Calculated properties

Within r2SCAN, quasi-harmonic to first order, tetragonal ScAg₄ (I4/m) is found to have a mean linear thermal expansion coefficient at 300 K from r2SCAN of 16.7 10⁻⁶/K, a mean αL (r²SCAN, 300–1000 K) of 17.2 10⁻⁶/K, a thermodynamic Gruneisen parameter γth at T = 300 K from the r2SCAN meta-GGA of 2.21 and a (∂P/∂T)_V at 300 K (r2SCAN) of 5.02 MPa/K.

Within r2SCAN, quasi-harmonic to first order, rhombohedral RhBO₃ (R3̄c) is found to have a mean linear thermal expansion coefficient at 300 K from r2SCAN of 4.2 10⁻⁶/K, a mean αL (r²SCAN, 300–1000 K) of 5.8 10⁻⁶/K, a thermodynamic Gruneisen parameter γth at T = 300 K from the r2SCAN meta-GGA of 1.00 and a (∂P/∂T)_V at 300 K (r2SCAN) of 2.70 MPa/K.

cubic Sr₆Mg₂₃Bi (Fm3̄m) was studied in r2SCAN, quasi-harmonic to first order, where its mean linear thermal expansion coefficient at 300 K from r2SCAN equals 20.2 10⁻⁶/K, its thermodynamic Gruneisen parameter γth at T = 300 K from the r2SCAN meta-GGA equals 1.27 and its (∂P/∂T)_V at 300 K (r2SCAN) equals 1.79 MPa/K.

orthorhombic YCoC (Pmmm) was studied in r2SCAN, quasi-harmonic to first order, where its mean linear thermal expansion coefficient at 300 K from r2SCAN equals 5.9 10⁻⁶/K, its mean αL (r²SCAN, 300–1000 K) equals 7.0 10⁻⁶/K, its thermodynamic Gruneisen parameter γth at T = 300 K from the r2SCAN meta-GGA equals 1.04 and its (∂P/∂T)_V at 300 K (r2SCAN) equals 2.28 MPa/K.

tetragonal magnesium thioaluminate (MgAl₂S₄) (I4̄) was studied in r2SCAN, quasi-harmonic to first order, where its mean linear thermal expansion coefficient at 300 K from r2SCAN equals 6.4 10⁻⁶/K, its mean αL (r²SCAN, 300–1000 K) equals 7.4 10⁻⁶/K, its thermodynamic Gruneisen parameter γth at T = 300 K from the r2SCAN meta-GGA equals 0.53 and its (∂P/∂T)_V at 300 K (r2SCAN) equals 0.83 MPa/K.

orthorhombic ZrSnO₄ (Cmmm) was studied in r2SCAN, quasi-harmonic to first order, where its mean linear thermal expansion coefficient at 300 K from r2SCAN equals 3.2 10⁻⁶/K, its mean αL (r²SCAN, 300–1000 K) equals 4.4 10⁻⁶/K, its thermodynamic Gruneisen parameter γth at T = 300 K from the r2SCAN meta-GGA equals 0.77 and its (∂P/∂T)_V at 300 K (r2SCAN) equals 1.94 MPa/K.

Within r2SCAN, quasi-harmonic to first order, calcium ferrite-type CaAl₂O₄ is found to have a mean linear thermal expansion coefficient at 300 K from r2SCAN of 8.1 10⁻⁶/K, a mean αL (r²SCAN, 300–1000 K) of 10.1 10⁻⁶/K, a thermodynamic Gruneisen parameter γth at T = 300 K from the r2SCAN meta-GGA of 1.58 and a (∂P/∂T)_V at 300 K (r2SCAN) of 4.81 MPa/K. Measurements on CaAl2O4 (P21/c) find a linear thermal expansion coefficient of 6.5 10⁻⁶/K (273 to 1073 K).

hexagonal Hf₃TiAl₃ (P6mm) was studied in r2SCAN, quasi-harmonic to first order, where its mean linear thermal expansion coefficient at 300 K from r2SCAN equals 7.8 10⁻⁶/K, its mean αL (r²SCAN, 300–1000 K) equals 8.3 10⁻⁶/K, its thermodynamic Gruneisen parameter γth at T = 300 K from the r2SCAN meta-GGA equals 1.36 and its (∂P/∂T)_V at 300 K (r2SCAN) equals 2.84 MPa/K.

Within r2SCAN, quasi-harmonic to first order, cubic Sc₇HfIr₁₆Al₈ (Fm3̄m) is found to have a mean linear thermal expansion coefficient at 300 K from r2SCAN of 7.5 10⁻⁶/K, a mean αL (r²SCAN, 300–1000 K) of 8.1 10⁻⁶/K, a thermodynamic Gruneisen parameter γth at T = 300 K from the r2SCAN meta-GGA of 1.89 and a (∂P/∂T)_V at 300 K (r2SCAN) of 4.78 MPa/K.

Within r2SCAN, quasi-harmonic to first order, tetragonal La₂NiN₂ (I4/mmm) is found to have a mean linear thermal expansion coefficient at 300 K from r2SCAN of 8.3 10⁻⁶/K, a mean αL (r²SCAN, 300–1000 K) of 9.1 10⁻⁶/K, a thermodynamic Gruneisen parameter γth at T = 300 K from the r2SCAN meta-GGA of 1.35 and a (∂P/∂T)_V at 300 K (r2SCAN) of 2.88 MPa/K.

tetragonal Pt₂TiO₆ (P4₂/mnm) was studied in r2SCAN, quasi-harmonic to first order, where its mean linear thermal expansion coefficient at 300 K from r2SCAN equals 3.3 10⁻⁶/K, its mean αL (r²SCAN, 300–1000 K) equals 4.7 10⁻⁶/K, its thermodynamic Gruneisen parameter γth at T = 300 K from the r2SCAN meta-GGA equals 0.90 and its (∂P/∂T)_V at 300 K (r2SCAN) equals 2.46 MPa/K.

Within r2SCAN, quasi-harmonic to first order, cubic lanthanum gallium garnet (La₃Ga₅O₁₂) (Ia3̄d) is found to have a mean linear thermal expansion coefficient at 300 K from r2SCAN of 7.2 10⁻⁶/K, a mean αL (r²SCAN, 300–1000 K) of 8.4 10⁻⁶/K, a thermodynamic Gruneisen parameter γth at T = 300 K from the r2SCAN meta-GGA of 1.32 and a (∂P/∂T)_V at 300 K (r2SCAN) of 3.37 MPa/K.

tetragonal yttrium dicarbide was studied in r2SCAN, quasi-harmonic to first order, where its mean linear thermal expansion coefficient at 300 K from r2SCAN equals 10.1 10⁻⁶/K, its mean αL (r²SCAN, 300–1000 K) equals 11.4 10⁻⁶/K, its thermodynamic Gruneisen parameter γth at T = 300 K from the r2SCAN meta-GGA equals 1.51 and its (∂P/∂T)_V at 300 K (r2SCAN) equals 3.36 MPa/K. In experiments on it, the linear thermal expansion coefficient is 11.1 10⁻⁶/K (298 K).

rhombohedral LaAgO₂ (R3̄m) was studied in r2SCAN, quasi-harmonic to first order, where its mean linear thermal expansion coefficient at 300 K from r2SCAN equals 2.6 10⁻⁶/K, its mean αL (r²SCAN, 300–1000 K) equals 3.5 10⁻⁶/K, its thermodynamic Gruneisen parameter γth at T = 300 K from the r2SCAN meta-GGA equals 0.41 and its (∂P/∂T)_V at 300 K (r2SCAN) equals 0.75 MPa/K.

Be2SiO4 (Pc) was studied in r2SCAN, quasi-harmonic to first order, where its mean linear thermal expansion coefficient at 300 K from r2SCAN equals 3.9 10⁻⁶/K, its mean αL (r²SCAN, 300–1000 K) equals 6.5 10⁻⁶/K, its thermodynamic Gruneisen parameter γth at T = 300 K from the r2SCAN meta-GGA equals 0.64 and its (∂P/∂T)_V at 300 K (r2SCAN) equals 1.65 MPa/K. In experiments on Be2SiO4 (phenacite, R-3), the linear thermal expansion coefficient is 6.39 10⁻⁶/K and the Grüneisen parameter is 1.02 (high-temperature limit, thermal expansion).

Within r2SCAN, quasi-harmonic to first order, MnFeNi2B4 (Pmm2) is found to have a mean linear thermal expansion coefficient at 300 K from r2SCAN of 8.1 10⁻⁶/K, a mean αL (r²SCAN, 300–1000 K) of 9.8 10⁻⁶/K, a thermodynamic Gruneisen parameter γth at T = 300 K from the r2SCAN meta-GGA of 1.56 and a (∂P/∂T)_V at 300 K (r2SCAN) of 5.88 MPa/K.

Within r2SCAN, quasi-harmonic to first order, AlB2-type yttrium diboride (P6/mmm) is found to have a mean linear thermal expansion coefficient at 300 K from r2SCAN of 6.7 10⁻⁶/K, a mean αL (r²SCAN, 300–1000 K) of 8.4 10⁻⁶/K, a thermodynamic Gruneisen parameter γth at T = 300 K from the r2SCAN meta-GGA of 1.31 and a (∂P/∂T)_V at 300 K (r2SCAN) of 3.27 MPa/K. In the lab, YB2 (P6/mmm) shows a linear thermal expansion coefficient of 9.4 10⁻⁶/K (AlB2 type, along a, 293 to 873 K).

orthorhombic praseodymium borate was studied in r2SCAN, quasi-harmonic to first order, where its mean linear thermal expansion coefficient at 300 K from r2SCAN equals 11.6 10⁻⁶/K, its thermodynamic Gruneisen parameter γth at T = 300 K from the r2SCAN meta-GGA equals 1.73, its (∂P/∂T)_V at 300 K (r2SCAN) equals 3.94 MPa/K, its αa (300 K, r2SCAN) equals 18.7 10⁻⁶/K, its coefficient of thermal expansion αb in the b direction at 300 K calculated with r2SCAN equals 8.7 10⁻⁶/K and its r²SCAN linear thermal expansion coefficient αc at 300 K equals 7.5 10⁻⁶/K.

FeB-type manganese monoboride (Pnma) was studied in r2SCAN, quasi-harmonic to first order, where its mean linear thermal expansion coefficient at 300 K from r2SCAN equals 7.0 10⁻⁶/K, its mean αL (r²SCAN, 300–1000 K) equals 9.0 10⁻⁶/K, its thermodynamic Gruneisen parameter γth at T = 300 K from the r2SCAN meta-GGA equals 1.51 and its (∂P/∂T)_V at 300 K (r2SCAN) equals 5.28 MPa/K.

tetragonal ordered Ta₀.₅Nb₀.₅Ni₃ (P4/mmm) was studied in r2SCAN, quasi-harmonic to first order, where its mean linear thermal expansion coefficient at 300 K from r2SCAN equals 9.0 10⁻⁶/K, its mean αL (r²SCAN, 300–1000 K) equals 9.5 10⁻⁶/K, its thermodynamic Gruneisen parameter γth at T = 300 K from the r2SCAN meta-GGA equals 1.93 and its (∂P/∂T)_V at 300 K (r2SCAN) equals 6.23 MPa/K.

Within r2SCAN, quasi-harmonic to first order, cubic LiCu₃ (Pm3̄m) is found to have a mean linear thermal expansion coefficient at 300 K from r2SCAN of 18.4 10⁻⁶/K, a thermodynamic Gruneisen parameter γth at T = 300 K from the r2SCAN meta-GGA of 1.78 and a (∂P/∂T)_V at 300 K (r2SCAN) of 5.72 MPa/K.

Within r2SCAN, quasi-harmonic to first order, WC-type vanadium nitride (P6̄m2) is found to have a mean linear thermal expansion coefficient at 300 K from r2SCAN of 4.8 10⁻⁶/K, a mean αL (r²SCAN, 300–1000 K) of 6.5 10⁻⁶/K, a thermodynamic Gruneisen parameter γth at T = 300 K from the r2SCAN meta-GGA of 1.54 and a (∂P/∂T)_V at 300 K (r2SCAN) of 4.95 MPa/K. In the lab, VN (Fm-3m) shows a linear thermal expansion coefficient of 8.1 10⁻⁶/K (294 to 1366 K, approximate).

CaPt3O6 (Immm) was studied in r2SCAN, quasi-harmonic to first order, where its mean linear thermal expansion coefficient at 300 K from r2SCAN equals 6.6 10⁻⁶/K, its mean αL (r²SCAN, 300–1000 K) equals 8.1 10⁻⁶/K, its thermodynamic Gruneisen parameter γth at T = 300 K from the r2SCAN meta-GGA equals 1.34 and its (∂P/∂T)_V at 300 K (r2SCAN) equals 3.63 MPa/K.

Within r2SCAN, quasi-harmonic to first order, tetragonal Ni₃CuGe₆ (I4/mmm) is found to have a mean linear thermal expansion coefficient at 300 K from r2SCAN of 17.4 10⁻⁶/K, a mean αL (r²SCAN, 300–1000 K) of 18.2 10⁻⁶/K, a thermodynamic Gruneisen parameter γth at T = 300 K from the r2SCAN meta-GGA of 2.27 and a (∂P/∂T)_V at 300 K (r2SCAN) of 6.12 MPa/K.